First-principles data

1. TaAsCl, nanosheet, uniaxial ε = +0.8% along the shortest lattice translation: PBE (remark: doubtful: the cells may differ in a second way, such as a distortion that only some of them made, so their differences needn't come from the stated change) vacuum work function 5.05 eV
2. Mn2Pt3Ni3 (P4mm, no. 99): PBEsol calculated electronic band gap 0.00 eV
3. HfZr3O8 (R-3m, no. 166): MACE-MPA-0+D3(BJ) (machine-learned potential) (remark: without LO-TO splitting) ω_max(Γ) 660 cm^-1
4. Bi2Te2Se, nanosheet, isotropic in-plane strain of +1%: PET-OMat-S+D3(BJ) (machine-learned potential) (remark: without LO-TO splitting) ω_max(Γ) 160 cm^-1
5. GaScAl2O6 (Imm2, no. 44): PBEsol mass per unit volume 4.703 g/cm^3, ⟨dNN⟩ 1.880 Å, unit cell dimension a 5.174 Å, b 7.429 Å, unit-cell edge length c 4.862 Å, average nearest-neighbor distance at the 5-coordinate Ga site 1.995 Å
6. TaReS4 (P-6m2, no. 187): PBE+D3(BJ) average volume per atom 17.9 Å3/atom
7. GaAlAsSb (R3m, no. 160), (0001) plane strained biaxially by -1.5%: HSE06@PBE calculated electronic band gap 0.92 eV
8. KMgYN2 (P-4m2, no. 115), under 3 GPa pressure: PBEsol (remark: doubtful) hole effective mass (harmonic mean over directions) 2.598 mₑ